ordered Pt$_{5}$In$_{0.5}$Ga$_{2.5}$ [P2/m]; DFT-PBEsol; polycrystalline longitudinal elastic wave velocity v$_{l}$: 4.060 km s⁻¹; transverse elastic wave velocity in the polycrystal: 1.811 km s⁻¹; Debye temperature from elastic wave velocities: 246.2 K
BiSb$_{3}$SeTe$_{5}$, sheet; DFT (LDA) (remark: doubtful); ionisation energy: 5.2 eV
CaPdCd [Pnma], neutral Ca$_\text{Cd}$ center, 24-atom cell; DFT-r2SCAN; average outward displacement of the defect's nearest neighbors: 0.065 Å; maximum host-atom displacement Δr$_{max}$: 0.110 Å
Ni$_{3}$AlAg$_{2}$Cu$_{9}$ [Cm]; DFT-r2SCAN; density ρ: 8.967 g/cc; mean nearest-neighbour distance: 2.503 Å; a-axis lattice constant: 4.489 Å; cell length b: 7.782 Å; c: 10.61 Å; β (conventional cell): 98.05 degrees